DFT results

r²SCAN+rVV10 gives the (021) face of orthorhombic Bi$_{4}$Pb$_{3}$Pd$_{3}$ [Cmcm] (remark: perhaps lowered by a distortion) a surface energy of 0.73 J/m2.
r2SCAN meta-GGA predicts that the (001) surface of MnCoB2 [P-1] has a surface energy of 2.16 J/m2.
r²SCAN+rVV10 gives the (10$\bar{1}$) face of monoclinic ordered SnTe$_{0.5}$S$_{0.5}$ [P2$_{1}$/m] (remark: perhaps lowered by a distortion) a surface energy of 0.35 J/m2.
r2SCAN meta-GGA gives the (101) surface of Mn2Ni2Sn3 [Pnma] a surface energy of 1.11 J/m2.